polar orthorhombic (Pca21) HfO2 with Ta on 6.25% of the cation sites and N on 3.12% of the anion sites, stress-free, one quasi-random Hf30Ta2O62N2 cell, single domain, axis 1 the long one and 3 along the polarization as counted from fluorite by LDA (remark: not checked against measurements) -> piezo coefficient d33 -2.1 pm/V, piezo coefficient d31 -1.9 pm/V, piezo coefficient d32 -1.9 pm/V, piezo coefficient d15 -2.2 pm/V, piezo coefficient d24 7.9 pm/V, clamped-film piezoelectric coefficient d33,f along c -3.36 pm/V
wurtzite Al0.83Sc0.17N with Y on 12.5% of the cation sites, stress-free, one quasi-random Al34Sc8Y6N48 cell, single domain by r2SCAN+rVV10 (remark: this method missed its lab check) -> piezo coefficient d33 17.2 pm/V, piezo coefficient d31 -6.7 pm/V, piezo coefficient d15 -3.3 pm/V, clamped-film piezoelectric coefficient d33,f along c 9.88 pm/V